With HSE06 with spin–orbit coupling, we obtain for the interface of Si0.71875Ge0.28125 with Si0.40625Ge0.53125Sn0.0625, (001) orientation, at the in-plane lattice constant of Si0.625Ge0.375 a CBO (second layer relative to the first layer) of 0.176 eV, a VBO (first layer relative to the second layer) of -0.441 eV, a theoretical band gap of the first layer of 0.959 eV and a theoretical band gap of the second layer of 0.694 eV.
With HSE06 with spin–orbit coupling, we obtain for the interface of In0.3125Ga0.6875As0.375Sb0.625 with In0.25Al0.5625Ga0.1875As0.5Sb0.5, (001) orientation, at the in-plane lattice constant of InAs a CBO (second layer relative to the first layer) of 0.488 eV, a VBO (first layer relative to the second layer) of 0.323 eV, a theoretical band gap of the first layer of 0.308 eV and a theoretical band gap of the second layer of 1.12 eV.
With HSE06 with spin–orbit coupling, we obtain for the interface of In0.875Ga0.125As with Al0.8125Ga0.1875As0.4375Sb0.5625, (001) orientation, at the in-plane lattice constant of In0.625Al0.375As a CBO (second layer relative to the first layer) of 1.17 eV, a VBO (first layer relative to the second layer) of -0.0160 eV, a theoretical band gap of the first layer of 0.362 eV and a theoretical band gap of the second layer of 1.51 eV.
Calculations on the interface of In0.25Ga0.75As0.3125P0.6875 with In0.1875Al0.8125P, (001) orientation, at the in-plane lattice constant of GaAs with HSE06 with spin–orbit coupling yield a CBO (second layer relative to the first layer) of -0.254 eV, a VBO (first layer relative to the second layer) of 0.585 eV, a theoretical band gap of the first layer of 1.71 eV and a theoretical band gap of the second layer of 2.04 eV.
With a dielectric-dependent hybrid with spin–orbit coupling, we obtain for β-Al0.5In0.25Ga1.25O3/β-AlIn0.5Ga0.5O3 on β-AlIn0.5Ga0.5O3(010) a CBO (second layer relative to the first layer) of -0.141 eV, a theoretical band gap of the first layer of 5.10 eV and a theoretical band gap of the second layer of 5.14 eV.
Calculations on β-Al0.5In0.25Ga1.25O3/β-Al1.5In0.25Ga0.25O3 on β-Ga2O3(−201) with a dielectric-dependent hybrid with spin–orbit coupling yield a CBO (second layer relative to the first layer) of 0.727 eV, a theoretical band gap of the first layer of 5.18 eV and a theoretical band gap of the second layer of 6.25 eV.
Calculations on the interface of Si0.875Ge0.125 with Si0.5Ge0.4375Sn0.0625, (001) orientation, at the in-plane lattice constant of Si0.75Ge0.25 with HSE06 with spin–orbit coupling yield a CBO (second layer relative to the first layer) of 0.191 eV, a VBO (first layer relative to the second layer) of -0.469 eV, a theoretical band gap of the first layer of 0.997 eV and a theoretical band gap of the second layer of 0.719 eV.
Calculations on the interface of In0.5Al0.3125Ga0.1875As with In0.5Ga0.5As0.5Sb0.5, (001) orientation, at the in-plane lattice constant of InP with HSE06 with spin–orbit coupling yield a CBO (second layer relative to the first layer) of 0.0240 eV, a VBO (first layer relative to the second layer) of -0.729 eV, a theoretical band gap of the first layer of 1.11 eV and a theoretical band gap of the second layer of 0.409 eV.
With HSE06 with spin–orbit coupling, we obtain for the interface of GaAs0.9375P0.0625 with In0.4375Ga0.5625As, (001) orientation, at the in-plane lattice constant of GaAs a CBO (second layer relative to the first layer) of -0.388 eV, a VBO (first layer relative to the second layer) of -0.182 eV, a theoretical band gap of the first layer of 1.35 eV and a theoretical band gap of the second layer of 0.784 eV.
With HSE06 with spin–orbit coupling, we obtain for the interface of In0.6875Ga0.3125As0.5625P0.4375 with In0.3125Ga0.6875As0.8125P0.1875, (001) orientation, at the in-plane lattice constant of InP a CBO (second layer relative to the first layer) of 0.0131 eV, a VBO (first layer relative to the second layer) of -0.180 eV, a theoretical band gap of the first layer of 0.884 eV and a theoretical band gap of the second layer of 0.717 eV.
With a dielectric-dependent hybrid with spin–orbit coupling, we obtain for the interface of β-Al0.25In0.5Ga1.25O3 with β-AlIn0.25Ga0.75O3, (010) orientation, at the in-plane lattice constant of β-Ga2O3 a CBO (second layer relative to the first layer) of 0.963 eV, a theoretical band gap of the first layer of 4.58 eV and a theoretical band gap of the second layer of 5.73 eV.
With HSE06 with spin–orbit coupling, we obtain for the interface of In0.9375Ga0.0625As with GaAs0.125Sb0.875, (001) orientation, at the in-plane lattice constant of AlAs0.25Sb0.75 a CBO (second layer relative to the first layer) of 0.783 eV, a VBO (first layer relative to the second layer) of -0.523 eV, a theoretical band gap of the first layer of 0.321 eV and a theoretical band gap of the second layer of 0.581 eV.